| formula | symmetry | functional | formation energy [eV/atom] |
|---|---|---|---|
| tetragonal Cu5O | I4/mmm | DFT-r2SCAN | -0.13 |
| tetragonal In7GaAl8As16 | P-4 | DFT-r2SCAN | -0.51 |
| monoclinic Ta2PtSe7 | C2/m | r²SCAN+rVV10 | -0.72 |
| monoclinic Zn29PdO30 | Cm | DFT-r2SCAN | -1.56 |